Calculated properties

crystal & symmetry & system & theory & remark & result \\
\hline
amorphous gallium-zinc oxide (1:1 Ga:Zn) & - & Zn atom (bonded to 5 O; 3.48 Å from the defect) at interstitial H (charge -1; as H on metal; nearest metals Zn at 1.6 Å, Ga at 1.8 Å, Zn at 2.4 Å, Ga at 3.0 Å and Zn at 3.1 Å) & LAK on r2SCAN geometries & such values missed their lab check; a learned potential made the glass; usually not the lowest form at this charge & ⁶⁷Zn quadrupolar coupling constant C_Q -21.1 MHz \\
Ru2Al3 & I4/mmm & P trapped at a vacancy of Al, the lowest of the inequivalent Al sites & r²SCAN & not checked against measurements & log₁₀ c$_v$ for 50% P trapping at 100 °C (c$_v$ in vacancies per host atom) -81.8; log₁₀ c$_v$ for 50% P trapping at 400 °C (c$_v$ in vacancies per host atom) -45.7; log₁₀ c$_v$ for 50% P trapping at 800 °C (c$_v$ in vacancies per host atom) -29.0 \\
regular In atom (as a self-trapping site) near the interface of amorphous HfO2 on amorphous In3GaZn2O8 & - & 4-coordinated site (all O) in amorphous In$_3$GaZn$_2$O$_8$, 6.2 Å away from interface 2 & HSE & one site in one model & total spin magnetic moment (q = 0) 0.00 μ_B \\
C & Fd-3m & vacancy of C next to a vacancy of C, net spin 1 μB at charge +1 and 2 μB at charge 0 & r²SCAN & the spin is unsure & configuration-coordinate difference ΔQ between the q = +1 and q = 0 equilibrium geometries 0.44 amu^½ Å; maximum ionic displacement between the +1 and 0 charge states 0.05 Å \\
defect-free Hf-O bonding site near the interface of an a-HfO$_2$ film on a-SiO$_2$ (model 2) & - & 0.9 Å into the amorphous HfO2 from interface 1, total charge 0, reaction: among the atoms of Hf-O + H2, a step that breaks Hf-O and H-H and forms Hf-O, Hf-H, Hf-O and O-H & r²SCAN & one path at one site in one model; a more direct path may be much lower; may include a change elsewhere in the stack; the end differs between HSE06 and r2SCAN; only H's modes are counted; not checked against measurements & ΔZPE of the forward barrier for H 0.003 eV; zero-point correction to the forward migration or reaction barrier for ²H 0.002 eV; zero-point contribution to the barrier of the back reaction with hydrogen -0.031 eV; zero-point energy correction to the reverse barrier for deuterium -0.022 eV; ZPE(final state) − ZPE(initial state), H isotope 0.034 eV; change in reaction energy due to zero-point energy, deuterated 0.024 eV \\
reaction of BBr$_3$ with CH$_3$CH(CH$_3$)OH to form BBr$_2$OCH(CH$_3$)$_2$ and HBr in the gas phase & - & - & r2SCAN-D4//ωB97X-D3(BJ) & - & Δ$_r$H(298 K) -82.3 kJ/mol \\
gaseous Zr(OMe)4(PH3) & - & name: tetramethoxo(phosphine)zirconium & binary-encounter-Bethe (BEB) theory on G0W0 levels//ωB97X-D3(BJ) & not checked against measurements & electron-impact total ionization cross section (TICS) at 10 eV 0.130 Å²; electron-impact total ionization cross section (TICS) at 12 eV 1.53 Å²; electron-impact total ionization cross section (TICS) at 15 eV 4.25 Å²; electron-impact total ionization cross section (TICS) at 20 eV 10.9 Å²; electron-impact total ionization cross section (TICS) at 30 eV 20.2 Å²; electron-impact total ionization cross section (TICS) at 50 eV 28.0 Å² \\
HfN & Fm$\bar{3}$m & Cl bound to the N vacancy, Cl coordinated by 6 Hf and 12 N, vacancy formation energy included, Cl from HCl releasing H$_2$, removed N referenced to elemental N & r2SCAN+rVV10 on rescaled r2SCAN geometries & not checked against measurements & dissolution energy neglecting zero-point vibrations 6.38 eV; E$_{sol}$ incl. r2SCAN ZPE 6.40 eV \\
HfO$_2$ & - & O knock-on, baddeleyite, monoclinic angle β = 99°, a < b < c, 3 Hf nearest neighbours, 192-atom box at 0 K, PKA kicked along [1 -0.98 0.34], 17° off the direction to a bonded neighbour, path passing 0.6 Å from the Hf atom 2.0 Å in front, single trajectory with a 42.8 eV PKA & HSE06 on r2SCAN geometries & not checked against measurements; the pseudopotentials are a few % off in the closest collision & max. PE over trajectory frames (perfect lattice taken as zero) 31.73 eV \\
RhSi & Pnma & vacancy-mediated cobalt diffusion, at a Si lattice site with a paired Si vacancy, cell axes ordered b < a < c & r²SCAN & - & Bader charge on Co at the saddle point 0.25 e; transition-state cobalt magnetic moment 2.05 μ_B; V$_{rel}$ (saddle point) -1.1 Å^3; nearest cobalt-silicon distance at the transition state 2.24 Å; nearest cobalt-rhodium distance at the transition state 2.45 Å \\
bare TiN(100) & - & ordered monolayer of the carboxylic acid C13H23F3O2 (R-COOH → RCOO* + ½ H2, R = 12,12,12-trifluorododecyl), 3.74 molecules per nm², 1 per cell & optB88-vdW on rev-vdW-DF2 geometries & not checked against measurements & reaction energy per molecule relative to the uncoated surface and gas-phase molecules (negative = favorable) -3.79 eV \\
a single O adatom on Nb(110) & - & - & r2SCAN+rVV10 & - & nearest-neighbour distance to Nb at the saddle point for the most facile hop 1.95 Å; vertical distance above the clean surface's outermost atom at the saddle of the minimum-barrier hop 1.28 Å; Bader charge in the transition state (TS) of the easiest hop -1.18 e; absolute value of the Hirshfeld-projected spin moment on the adatom, easiest-hop TS 0.00 μ_B \\
gas-phase silylation reaction BBr$_3$ + SiH$_2$Cl$_2$ → BBr$_2$SiHCl$_2$ + HBr & - & - & ωB97M-V//ωB97X-D3(BJ) & - & Eckart tunneling correction factor for the highest transition state at 100 °C 1.4; Eckart tunneling correction factor for the highest transition state at 200 °C 1.2; Eckart tunneling correction factor for the highest transition state at 300 °C 1.1; Eckart tunneling correction factor for the highest transition state at 400 °C 1.1 \\
bare hexagonal La$_2$O$_3$(0001) surface & - & Cl atom (in Cl4Si2; bonded to Si; one of 2 alike) of reacted Si2Cl6 (split into Cl4Si2 (on La and O) and 2 × Cl (on La)), areal coverage of 0.83 per square nanometer & r2SCAN on r2SCAN+rVV10 geometries & other products may be lower; a little less sure, as it converged slowly & Bader charge on Cl in the core-hole state, including the charge of the hole 0.02 e; Bader electrons gained by the adsorbate upon core-hole creation (overestimates the charge transfer) 0.19 \\
amorphous In-Ga-Zn-O (In:Ga:Zn = 1:2:1) & - & O atom (bonded to 2 In, 1 Ga and 1 Zn at 2.00 to 2.19 Å), undefected host, quenched structure no. 8 & r2SCAN with semicore states & such values missed their lab check; a learned potential made the glass & ¹⁷O C_Q 1.77 MHz \\
low quartz (SiO$_2$) & - & point defect Re$_\text{Si}$, charge 0, spin 1/2, about C2 symmetry, nucleus: Si with 4 O at 1.60 to 1.63 Å, 3.13 Å from the atom with the most spin, mean of 2 alike & r2SCAN on HSE06 geometries & the isotropic part lacks core polarization & ²⁹Si isotropic hyperfine coupling constant -5.18 MHz; anisotropic ²⁹Si hyperfine constant b (A∥ = a + 2b) -0.87 MHz \\